Calculated properties

face-centered cubic Pt
functional: GFN1-xTB (tight binding)
elastic stiffness constant C11: 198.9 GPa
elastic stiffness constant C12: 190.8 GPa
elastic stiffness constant C44: -28.24 GPa
observed: C11 346.7 GPa (single crystal, 300 K), C12 250.7 GPa (cubic, single crystal), C44 76.5 GPa (fcc)

AuAgZn6 [R-3m]
functional: PET-OMAD-S (machine-learned potential)
elastic stiffness constant C11: 143.8 GPa
elastic stiffness constant C12: 93.11 GPa
elastic stiffness constant C13: 74.80 GPa
elastic stiffness constant C33: 162.8 GPa
elastic stiffness constant C44: 6.20 GPa

trigonal La2YScO6 [P3m1]
functional: DFT (PBEsol)
remark: doubtful: the cell is unstable against strain in DFT
elastic stiffness constant C11: 195.3 GPa
elastic stiffness constant C12: 170.3 GPa
elastic stiffness constant C13: 106.4 GPa
elastic stiffness constant C33: 148.0 GPa
elastic stiffness constant C44: 73.57 GPa

cubic WCo2Al [Fm-3m]
functional: MACE-MPA-0 (machine-learned potential)
elastic stiffness constant C11: 242.5 GPa
elastic stiffness constant C12: 251.0 GPa
elastic stiffness constant C44: 108.5 GPa

cubic HfO2 [Fm-3m], same cell size and shape as CeO2
functional: DFT (PBE)
elastic stiffness constant C11: 308.5 GPa
elastic stiffness constant C12: -46.53 GPa
elastic stiffness constant C44: -4.91 GPa

cubic K6NBr3 [Fm-3m]
functional: PBEsol+D3
remark: doubtful
elastic stiffness constant C11: 38.77 GPa
elastic stiffness constant C12: 4.47 GPa
elastic stiffness constant C44: -2.16 GPa

In2Al3BN6 [P3m1]
functional: MACE-MPA-0 (machine-learned potential)
elastic stiffness constant C11: -151.8 GPa
elastic stiffness constant C12: 497.1 GPa
elastic stiffness constant C13: 90.20 GPa
elastic stiffness constant C33: 359.0 GPa
elastic stiffness constant C44: 44.27 GPa

trigonal LaScO3 [P3m1]
functional: DFT-LDA
remark: doubtful: the cell is unstable against strain in DFT
elastic stiffness constant C11: 215.4 GPa
elastic stiffness constant C12: 173.7 GPa
elastic stiffness constant C13: 96.95 GPa
elastic stiffness constant C33: 162.6 GPa
elastic stiffness constant C44: 75.31 GPa

RePdAs [P-62m]
functional: MACE-MPA-0 (machine-learned potential)
remark: doubtful: it relaxed to a cell whose proportions differ from the given one's by over 8%
elastic stiffness constant C11: 232.9 GPa
elastic stiffness constant C12: 343.4 GPa
elastic stiffness constant C13: 256.5 GPa
elastic stiffness constant C33: 284.4 GPa
elastic stiffness constant C44: 81.55 GPa

tetragonal SrO [P4/nmm]
functional: DFT-LDA
remark: doubtful: the cell is unstable against strain in DFT
elastic stiffness constant C11: 0.09 GPa
elastic stiffness constant C12: 262.0 GPa
elastic stiffness constant C13: -5.67 GPa
elastic stiffness constant C33: 104.4 GPa
elastic stiffness constant C44: 8.68 GPa

cubic V2C [Fd-3m], same cell size and shape as Ti2C
functional: DFT (PBEsol)
elastic stiffness constant C11: 9.99 GPa
elastic stiffness constant C12: 54.47 GPa
elastic stiffness constant C44: 51.41 GPa

rhombohedral ScPd4AuZn2 [R-3m]
functional: SevenNet-l3i5 (machine-learned potential)
elastic stiffness constant C11: 166.2 GPa
elastic stiffness constant C12: 119.2 GPa
elastic stiffness constant C13: 96.85 GPa
elastic stiffness constant C33: 184.5 GPa
elastic stiffness constant C44: 7.18 GPa

tetragonal RuCo2Pd [P4/mmm]
functional: PET-OMat-S (machine-learned potential)
elastic stiffness constant C11: 160.3 GPa
elastic stiffness constant C12: 212.0 GPa
elastic stiffness constant C13: 148.7 GPa
elastic stiffness constant C33: 165.2 GPa
elastic stiffness constant C44: 104.6 GPa
highest zone-center phonon frequency of the computed cell: 219.8 cm-1

rhombohedral NaTaS3 [R3c]
functional: PET-OMAD-S+D3(BJ) (machine-learned potential)
remark: doubtful: the cell is unstable against strain in DFT
elastic stiffness constant C11: 101.5 GPa
elastic stiffness constant C12: 78.00 GPa
elastic stiffness constant C13: 43.99 GPa
elastic stiffness constant C33: 81.12 GPa
elastic stiffness constant C44: -5.23 GPa

tetragonal Sc2O2S [I4/mmm]
functional: MACE-MPA-0 (machine-learned potential)
remark: doubtful: the cell is unstable against strain in DFT
elastic stiffness constant C11: 234.7 GPa
elastic stiffness constant C12: 48.85 GPa
elastic stiffness constant C13: 32.63 GPa
elastic stiffness constant C33: 182.9 GPa
elastic stiffness constant C44: -9.26 GPa

fcc Ta
functional: PET-OMat-S (machine-learned potential)
remark: doubtful: the cell is unstable against strain in DFT
elastic stiffness constant C11: 46.33 GPa
elastic stiffness constant C12: 212.9 GPa
elastic stiffness constant C44: 25.04 GPa

hexagonal AuHg [P63/mmc]
functional: PET-OMat-S (machine-learned potential)
elastic stiffness constant C11: 56.23 GPa
elastic stiffness constant C12: 61.93 GPa
elastic stiffness constant C13: 40.00 GPa
elastic stiffness constant C33: 144.7 GPa
elastic stiffness constant C44: 14.27 GPa

tetragonal BaCaHg2O4 [P4/mmm]
functional: MACE-MPA-0 (machine-learned potential)
elastic stiffness constant C11: 186.7 GPa
elastic stiffness constant C12: 137.9 GPa
elastic stiffness constant C13: 16.44 GPa
elastic stiffness constant C33: 118.0 GPa
elastic stiffness constant C44: -11.81 GPa

GaNbO4 [P-4m2]
functional: DFT (PBEsol)
remark: doubtful: the cell is unstable against strain in DFT
elastic stiffness constant C11: 379.8 GPa
elastic stiffness constant C12: 239.4 GPa
elastic stiffness constant C13: 80.63 GPa
elastic stiffness constant C33: 254.4 GPa
elastic stiffness constant C44: -82.49 GPa

cubic Pt2MnGa [Fm-3m]
functional: DFT (PBEsol)
remark: doubtful: the cell is unstable against strain in DFT
elastic stiffness constant C11: 158.8 GPa
elastic stiffness constant C12: 222.7 GPa
elastic stiffness constant C44: 81.29 GPa

ZrSnO4 [P-4m2]
functional: PET-OMAD-S (machine-learned potential)
remark: doubtful: the cell is unstable against strain in DFT
elastic stiffness constant C11: 293.5 GPa
elastic stiffness constant C12: 233.7 GPa
elastic stiffness constant C13: 72.95 GPa
elastic stiffness constant C33: 237.5 GPa
elastic stiffness constant C44: -880.8 GPa

cubic IrSi [Pm-3m]
functional: r2SCAN meta-GGA
remark: doubtful: the cell is unstable against strain in DFT
elastic stiffness constant C11: 73.46 GPa
elastic stiffness constant C12: 371.2 GPa
elastic stiffness constant C44: 91.80 GPa

cubic LiPt2Ge [Fm-3m]
functional: r2SCAN meta-GGA
remark: doubtful: the cell is unstable against strain in DFT
elastic stiffness constant C11: 98.96 GPa
elastic stiffness constant C12: 205.1 GPa
elastic stiffness constant C44: 74.23 GPa

trigonal PbZnSSe [P3m1]
functional: MACE-MPA-0 (machine-learned potential)
remark: doubtful: the cell is unstable against strain in DFT
elastic stiffness constant C11: 61.53 GPa
elastic stiffness constant C12: 25.30 GPa
elastic stiffness constant C13: 13.10 GPa
elastic stiffness constant C33: 33.93 GPa
elastic stiffness constant C44: -8.88 GPa

rhombohedral SnSiO3 [R32]
functional: SevenNet-0 (machine-learned potential)
elastic stiffness constant C11: 159.3 GPa
elastic stiffness constant C12: 154.8 GPa
elastic stiffness constant C13: 81.41 GPa
elastic stiffness constant C33: 248.7 GPa
elastic stiffness constant C44: -9.55 GPa

trigonal BiGa2N3 [P3m1]
functional: DFT (PBE)
remark: doubtful: the cell is unstable against strain in DFT
elastic stiffness constant C11: 114.0 GPa
elastic stiffness constant C12: 187.7 GPa
elastic stiffness constant C13: 52.26 GPa
elastic stiffness constant C33: 164.1 GPa
elastic stiffness constant C44: -337.9 GPa

cubic NiW2 [Fm-3m]
functional: MACE-MPA-0 (machine-learned potential)
remark: doubtful: the cell is unstable against strain in DFT
elastic stiffness constant C11: 242.9 GPa
elastic stiffness constant C12: 233.9 GPa
elastic stiffness constant C44: -49.30 GPa

InB3P4 [R3m]
functional: PET-OMAD-S (machine-learned potential)
elastic stiffness constant C11: 227.2 GPa
elastic stiffness constant C12: 69.82 GPa
elastic stiffness constant C13: 32.49 GPa
elastic stiffness constant C33: 77.58 GPa
elastic stiffness constant C44: -131.2 GPa

trigonal AsAlN2 [P3m1]
functional: SevenNet-l3i5 (machine-learned potential)
remark: doubtful: it relaxed to a cell whose proportions differ from the given one's by over 8%
elastic stiffness constant C11: 204.9 GPa
elastic stiffness constant C12: 94.15 GPa
elastic stiffness constant C13: 33.53 GPa
elastic stiffness constant C33: 221.6 GPa
elastic stiffness constant C44: -7.19 GPa

WNi [R-3m]
functional: DFT (PBEsol)
remark: doubtful: the cell is unstable against strain in DFT
elastic stiffness constant C11: 313.1 GPa
elastic stiffness constant C12: 361.2 GPa
elastic stiffness constant C13: 142.5 GPa
elastic stiffness constant C33: 476.4 GPa
elastic stiffness constant C44: 84.69 GPa

SbTaC2 [R3m]
functional: PBE+D3(BJ)
remark: doubtful: the cell is unstable against strain in DFT
elastic stiffness constant C11: 215.3 GPa
elastic stiffness constant C12: 79.45 GPa
elastic stiffness constant C13: 6.05 GPa
elastic stiffness constant C33: 45.04 GPa
elastic stiffness constant C44: -12.11 GPa

cubic Fe4N [Pm-3m]
functional: r2SCAN meta-GGA
remark: doubtful
elastic stiffness constant C11: 299.5 GPa
elastic stiffness constant C12: 155.6 GPa
elastic stiffness constant C44: -0.01 GPa